Computed values

Ca3Am2Sb3O14 (C2/m) by r²SCAN → theoretical electronic band gap 0.00 eV
monoclinic CuHgH2F6 (P2_1/c) by r²SCAN+U → theoretical electronic band gap 2.82 eV
triclinic C12H6Cl2N4O5 (P-1) by r²SCAN+rVV10 → average Bader charge of C 0.15 e, average Bader charge of H 0.13 e, average Bader charge of O -0.48 e, average Bader charge of N 0.07 e, average Bader charge of Cl -0.20 e
La2PdGe (P21/m) by r²SCAN → average Bader charge of La 1.43 e, average Bader charge of Pd -1.37 e, average Bader charge of Ge -1.49 e
Bi6SnSe10 (R-3m) by r²SCAN+rVV10 → volume per atom 28.8 Å³/atom
Na3Pb2PaTe6 (C2/m) by r²SCAN with spin–orbit coupling → spin-orbit-induced spin splitting in the valence band 0.00 meV, k-linear spin-splitting coefficient of the valence band 0.00 eV Å, magnitude of the conduction-band spin splitting 0.00 meV, spin-splitting parameter α of the conduction band 0.00 eV Å
tetragonal Mg4HfZn5 (P4/mmm) by r²SCAN → bare Drude plasma energy 5.44 eV, minimum principal-axis bare plasma energy ħω_p,min 4.36 eV, ħω of the lowest plasmon 13.43 eV, plasmonic quality factor −ε_1/ε_2 at 633 nm 0.85, solar absorptance of an opaque sample 23 %, visible transmittance T_vis at a film thickness of 10 nm 18 %
FeAgAl2 (P4/mmm) by r²SCAN → position of the reflectivity dip 550 nm, R at the reflectance dip 43 %
tetragonal SrGaAlTe4 (P4/nbm) by r²SCAN+rVV10 shifted to the HSE06 gap → theoretical onset–gap separation (E_onset − E_gap) 0.83 eV, photon energy at which the direct absorption coefficient reaches 10 μm⁻¹ 2.85 eV, direct absorption coefficient at 589 nm 0.31 per μm, ideal solar cell efficiency for a 0.5 μm thick absorber with direct absorption only 12.3 %
triclinic Rb2SnTe2S (P-1) by r²SCAN+rVV10 shifted to the HSE06 gap → RI at 589 nm (vibration direction 9° from a) 2.11, refractive index at 30° from [001] at a wavelength of 589 nm 2.31, refractive index at 589 nm in a direction 33° from the b axis 2.57
monoclinic Ca2Mn2N3 (C2/m) by r²SCAN → elastic modulus c46 6.0 GPa
bromopyromorphite (Pb5(PO4)3Br) by r²SCAN shifted to the HSE06 gap with spin–orbit coupling → photon energy at which the direct absorption coefficient reaches 1 μm⁻¹ 4.39 eV, theoretical onset–gap separation (E_onset − E_gap) 0.38 eV, photon energy at which the direct absorption coefficient reaches 10 μm⁻¹ 4.73 eV, direct absorption coefficient at 589 nm 0.00 per μm, ideal solar cell efficiency for a 0.5 μm thick absorber with direct absorption only 0.0 %
cubic AuBiSb (P2_13) by r²SCAN+rVV10 → volume per atom 26.4 Å³/atom
Cd3O2Cl2 (P21/c) by r²SCAN → energy offset between the first and second valence bands 0.00 eV
C32H40N2S2 (P-1) by r²SCAN+rVV10 shifted to the HSE06 gap → zero-frequency electronic refractive index 1.90, ε_∞ 3.60, refractive index at 589 nm 2.18, optical birefringence (λ → ∞) 0.626, birefringence value (Δn) at λ = 589 nm 1.232, photon energy at which the direct absorption coefficient reaches 1 μm⁻¹ 2.41 eV
triclinic C10H10BrNS (P-1) by r²SCAN+rVV10 → sulfur 3p occupation number per atom 3.6, S 3p-band center vs. VBM (occupied states) -4.24 eV, bromine 4p occupation number per atom 5.7, Br 4p-band center vs. VBM (occupied states) -0.16 eV